According to SG4, Cr3Si-type SnMo3 has a formation energy from the elements of -0.03 eV per atom.
At the BLYP level, Mg2Zn3S3Se2 (Cm) shows a formation energy from the elements of -1.09 eV per atom.
According to hybrid DFT (HSE06), Sn2SiGe (Imm2) has a formation energy from the elements of 0.09 eV per atom.
According to hybrid DFT (HSE06), RhZrHf2 (P4/mmm, no. 123) has a formation energy from the elements of -0.50 eV per atom.
According to PET-OMAD-S (machine-learned potential), ordered CdSe0.6Te0.4 (C2/m, no. 12) has a formation energy from the elements of -0.38 eV per atom.
At the DFT-LDA level, Ni2AuCu (Cmmm) shows a formation energy from the elements of 0.10 eV per atom.
At the r2SCAN+SOC level, AuPdSrSi2 (I-4m2, no. 119) shows a formation energy from the elements of -0.65 eV per atom.
At the DFT-LDA level, LaHBrI (R3m, no. 160) shows a formation energy from the elements of -1.77 eV per atom.
According to DFT-LDA, Al3As2Sb (P3m1, no. 156) has a formation energy from the elements of -0.33 eV per atom.
According to DFT (r2SCAN), Rh2ZnIn (P4/mmm) has a formation energy from the elements of -0.50 eV per atom.
According to DFT (r2SCAN), V4AlSnC2 (P-6m2) has a formation energy from the elements of -0.49 eV per atom.
Measurements on ZrZn2 (Fd-3m) find a formation enthalpy of -148 kJ/mol (298 K). According to DFT (PBEsol), ZrZn2 (P-62m) has a formation energy from the elements of -0.30 eV per atom.
According to hybrid DFT (HSE06), AuCd-type PtMo (remark: doubtful: it includes the strain energy of another functional's geometry) has a formation energy from the elements of -0.37 eV per atom.
According to OFR2, MgHfB4 (P6/mmm, no. 191) (1/1 SL) has a formation energy from the elements of -0.58 eV per atom.
At the MS0 level, ordered ZnS0.25Te0.75 (Pmm2, no. 25) shows a formation energy from the elements of -0.50 eV per atom.
According to DFT (r2SCAN), IrCsTe2 (P6_3/mmc, no. 194) has a formation energy from the elements of -0.62 eV per atom.
According to AM05, AlCuNiTi (F-43m, no. 216) has a formation energy from the elements of -0.49 eV per atom.
At the DFT (PBEsol) level, GaNiBa (P-6m2, no. 187) shows a formation energy from the elements of -0.22 eV per atom.
At the MACE-MPA-0+D3(BJ) (machine-learned potential) level, PbThCs2S4 (P2/m, no. 10) shows a formation energy from the elements of -1.51 eV per atom.
At the DFT (r2SCAN) level, NbTa3CN3 (Pm, no. 6) shows a formation energy from the elements of -1.10 eV per atom.
According to DFT (r2SCAN), GaZnCuSe3 (Cm, no. 8) has a formation energy from the elements of -0.65 eV per atom.
At the hybrid DFT (HSE06) level, PbGe3Se2Te2 (Cm) shows a formation energy from the elements of -0.20 eV per atom.
At the DFT (r2SCAN) level, Al2GaAsSb2 (P3m1, no. 156) shows a formation energy from the elements of -0.31 eV per atom.
At the rev-vdW-DF2 level, SiAsH (R3m) shows a formation energy from the elements of 0.02 eV per atom.